Interstitial fluorine in Ta₂AlC [P6₃/mmc, hexagonal] (energetically preferred site, F with 3 Al and 2 Ta neighbors) was studied in DFT (r2SCAN), where its closest F-Al contact equals 2.14 Å, its closest F-Ta contact equals 2.27 Å and its distance from F to the nearest ideal Al lattice site equals 1.78 Å.